## TcLiF₅ in C2/c, monoclinic
r2SCAN meta-GGA results
mean Bader basin volume (Li): 3.1 Å³
mean Bader basin volume (Tc): 10.5 Å³
mean Bader basin volume (F): 16.3 Å³

## La6Ni2Ge in Immm
r2SCAN meta-GGA results
mean Bader basin volume (La): 29.0 Å³
mean Bader basin volume (Ni): 22.9 Å³
mean Bader basin volume (Ge): 37.9 Å³

## cubic sodium selenoantimonate
r2SCAN+rVV10 results
mean Bader basin volume (Na): 10.4 Å³
mean Bader basin volume (Sb): 20.6 Å³
mean Bader basin volume (Se): 38.3 Å³

## AlPd₁₄V in P4/mmm, tetragonal
r2SCAN meta-GGA results
mean Bader basin volume (V): 9.9 Å³
mean Bader basin volume (Pd): 15.6 Å³
mean Bader basin volume (Al): 6.6 Å³

## Ru₂FeBa₃O₉ in P6₃mc, hexagonal
r2SCAN+U results
mean Bader basin volume (Ba): 21.4 Å³
mean Bader basin volume (Fe): 7.5 Å³
mean Bader basin volume (Ru): 10.1 Å³
mean Bader basin volume (O): 12.1 Å³

## CrTl₂Br₄ in I4/mmm, tetragonal
r2SCAN+U+rVV10 results
mean Bader basin volume (Tl): 33.0 Å³
mean Bader basin volume (Cr): 11.6 Å³
mean Bader basin volume (Br): 34.8 Å³

## Mo₃ScK₃O₁₂ in Pca2₁, orthorhombic
r2SCAN meta-GGA results
mean Bader basin volume (K): 20.5 Å³
mean Bader basin volume (Sc): 8.4 Å³
mean Bader basin volume (Mo): 11.3 Å³
mean Bader basin volume (O): 18.7 Å³

## Ba₄Mn₃O₁₀B in Amm2, orthorhombic
r2SCAN+U results
mean Bader basin volume (Ba): 22.0 Å³
mean Bader basin volume (Mn): 9.0 Å³
mean Bader basin volume (B): 1.8 Å³
mean Bader basin volume (O): 13.6 Å³

## RhCo₃ in Pmm2, orthorhombic
r2SCAN meta-GGA results
mean Bader basin volume (Co): 10.8 Å³
mean Bader basin volume (Rh): 14.8 Å³

## alpha-lithium boron nitride
r2SCAN meta-GGA results
mean Bader basin volume (Li): 3.2 Å³
mean Bader basin volume (B): 3.1 Å³
mean Bader basin volume (N): 21.4 Å³

## MnOAt2 in C2/m
r2SCAN+U+rVV10 results
mean Bader basin volume (Mn): 12.0 Å³
mean Bader basin volume (O): 16.4 Å³
mean Bader basin volume (At): 45.7 Å³

## Ga₅PtHf in P4/mmm, tetragonal
r2SCAN meta-GGA results
mean Bader basin volume (Hf): 14.8 Å³
mean Bader basin volume (Pt): 22.3 Å³
mean Bader basin volume (Ga): 16.6 Å³

## Ag₆MgSr₂ in P3̄m1, trigonal
r2SCAN meta-GGA results
mean Bader basin volume (Sr): 19.9 Å³
mean Bader basin volume (Mg): 9.0 Å³
mean Bader basin volume (Ag): 26.6 Å³

## Pd₁₂SrSi₆ in R3̄m, rhombohedral
r2SCAN meta-GGA results
mean Bader basin volume (Sr): 20.2 Å³
mean Bader basin volume (Pd): 18.1 Å³
mean Bader basin volume (Si): 11.5 Å³

## zinc gallium telluride (ZnGa₂Te₄) in I4̄2m, tetragonal
r2SCAN+rVV10 results
mean Bader basin volume (Zn): 17.0 Å³
mean Bader basin volume (Ga): 18.1 Å³
mean Bader basin volume (Te): 39.1 Å³

## TcAgCsCl₆ in P3̄1c, trigonal
r2SCAN+rVV10 results
mean Bader basin volume (Cs): 38.8 Å³
mean Bader basin volume (Ag): 19.8 Å³
mean Bader basin volume (Tc): 12.4 Å³
mean Bader basin volume (Cl): 31.0 Å³

## K3AlP2 in P-1
r2SCAN+rVV10 results
mean Bader basin volume (K): 23.4 Å³
mean Bader basin volume (Al): 8.5 Å³
mean Bader basin volume (P): 47.1 Å³

## SnFe₃Mg₂ in R3̄m, rhombohedral
r2SCAN meta-GGA results
mean Bader basin volume (Mg): 6.4 Å³
mean Bader basin volume (Fe): 19.6 Å³
mean Bader basin volume (Sn): 27.4 Å³

## Pd₄Ba₃P₄ in C2/m, monoclinic
r2SCAN meta-GGA results
mean Bader basin volume (Ba): 24.5 Å³
mean Bader basin volume (Pd): 20.4 Å³
mean Bader basin volume (P): 21.1 Å³

## CmTlPo₂ in R3̄m, rhombohedral
r2SCAN+rVV10 results
mean Bader basin volume (Cm): 23.5 Å³
mean Bader basin volume (Tl): 33.0 Å³
mean Bader basin volume (Po): 46.2 Å³

## Pd12Au3Ge in P4/mmm
r2SCAN meta-GGA results
mean Bader basin volume (Pd): 15.0 Å³
mean Bader basin volume (Au): 17.3 Å³
mean Bader basin volume (Ge): 13.1 Å³

## CoMgCsH₆ in P312, trigonal
r2SCAN meta-GGA results
mean Bader basin volume (Cs): 39.9 Å³
mean Bader basin volume (Mg): 6.1 Å³
mean Bader basin volume (Co): 12.2 Å³
mean Bader basin volume (H): 9.9 Å³

## AmPbBa₂O₆ in P1̄, triclinic
r2SCAN meta-GGA results
mean Bader basin volume (Ba): 23.7 Å³
mean Bader basin volume (Pb): 13.7 Å³
mean Bader basin volume (Am): 15.1 Å³
mean Bader basin volume (O): 14.4 Å³

## Zn₃MgCa₂ in P6₃/mmc, hexagonal
r2SCAN meta-GGA results
mean Bader basin volume (Ca): 15.5 Å³
mean Bader basin volume (Mg): 10.6 Å³
mean Bader basin volume (Zn): 29.2 Å³

## TlRb₂TeS in P2₁/m, monoclinic
r2SCAN+rVV10 results
mean Bader basin volume (Rb): 29.1 Å³
mean Bader basin volume (Tl): 30.0 Å³
mean Bader basin volume (Te): 51.3 Å³
mean Bader basin volume (S): 39.6 Å³

## Y12Cu6In in Im-3
r2SCAN meta-GGA results
mean Bader basin volume (Y): 20.9 Å³
mean Bader basin volume (Cu): 28.1 Å³
mean Bader basin volume (In): 49.5 Å³

## Zn₃CdSe₄ in P4̄m2, tetragonal
r2SCAN+rVV10 results
mean Bader basin volume (Cd): 21.4 Å³
mean Bader basin volume (Zn): 14.7 Å³
mean Bader basin volume (Se): 31.3 Å³

## Y2CoNi3As4 in P-4m2
r2SCAN meta-GGA results
mean Bader basin volume (Y): 15.0 Å³
mean Bader basin volume (Co): 13.4 Å³
mean Bader basin volume (Ni): 13.2 Å³
mean Bader basin volume (As): 19.0 Å³

## Cu₂YF₈ in I422, tetragonal
r2SCAN meta-GGA results
mean Bader basin volume (Y): 11.7 Å³
mean Bader basin volume (Cu): 9.4 Å³
mean Bader basin volume (F): 13.8 Å³

## GaPd₆Sc in Cmmm, orthorhombic
r2SCAN meta-GGA results
mean Bader basin volume (Sc): 9.8 Å³
mean Bader basin volume (Pd): 16.6 Å³
mean Bader basin volume (Ga): 12.1 Å³

## AlRu₅Si₄ in P4/mmm, tetragonal
r2SCAN meta-GGA results
mean Bader basin volume (Ru): 16.4 Å³
mean Bader basin volume (Al): 4.8 Å³
mean Bader basin volume (Si): 9.5 Å³

## Pt₅Pd₆Mn in Cmmm, orthorhombic
r2SCAN meta-GGA results
mean Bader basin volume (Mn): 10.1 Å³
mean Bader basin volume (Pd): 14.4 Å³
mean Bader basin volume (Pt): 16.7 Å³